Simulation summary

solid Sr(C5Me5)2(C4H10O) (C4H10O has SMILES CCOCC), molecular crystal, space group P212121, 4 formula units per primitive cell, an ordered model of a disordered crystal | rev-vdW-DF2 | mean r(Sr–O) 2.558 Å | mean r(Sr–C) 2.814 Å | shortest intermolecular carbon–hydrogen contact distance 2.40 Å | min. intermol. H-H dist. 2.09 Å | min. intermol. C-C dist. 3.42 Å